First-principles data

[r²SCAN] CuSnBi (No. 166), under 6 GPa pressure (remark: doubtful): electronic DOS in a window of about ±0.2 eV centered on the Fermi energy = 0.355 states/eV per atom
[vdW-DF] CrB-type ScSi, under 2 GPa pressure: V/N = 18 Å3/atom
[r²SCAN] ordered Sr0.5Ca0.5Cu2O2 (No. 119): electron effective mass m* = 0.35 m0
[r2SCANh] KInAs (No. 12): calculated VBM–CBM gap = 1.1 eV